Si(100)-(2×1):H with one H bonded to each Si of every dimer, band of the Si-H stretch of SiH bonded to three Si (3 modes per cell) at the reacting site before the step Si-H* + Hf(NEtMe)4 → Si-Hf(NEtMe)3* + HNEtMe, 1.2 nm² surface cell | r2SCAN+rVV10 (remark: not checked against measurements; this method's intensities are noisy on Si and Ge, and weak ones by twofold or more) | integrated IR absorption intensity per cell, polarised along the surface normal: 55 km/mol
amorphous SiO2 surface model (OH coverage = 4.1 nm⁻²), band of the Si-O stretch of OH bonded to Si (mixed with the bend of OH bonded to Si; motion of the slab's own bonds; one mode per cell) at the reacting site after the step O-H* + SiCl4 → O-SiCl3* + HCl, 1.5 nm² surface cell | GGA-PBEsol (remark: not checked against measurements; one small patch, and a learned potential made the glass; the product may have lower forms; rough, from few k-points) | IIR per cell (in-plane, x + y): 410 km/mol